First-principles data

formula & space group & case & method & result \\
\hline
Mg3CdO4 & P3m1 & - & SevenNet-l3i5+D3(BJ) (machine-learned potential) & elastic stiffness c44 28.32 GPa; ν_VRH 0.361; longitudinal acoustic velocity (polycrystalline average) 6.304 km/s; polycrystalline transverse sound velocity 2.943 km/s; θD from the mean sound velocity 418.8 K \\
CaIr₂Al₃ & P4/mmm & - & HISS & lowest Γ-point phonon frequency excluding acoustic modes (imaginary reported as negative) 82.06 cm⁻¹ \\
MgCd₂S₃ & P3m1 & (0001) biaxial strain, ε = +2.4% & DFT-PBEsol & average volume per atom 24.7 Å3/atom \\
Ca₄Se₃Te & I4/mmm & - & DFT-PBEsol & low-frequency dielectric constant 13.0 \\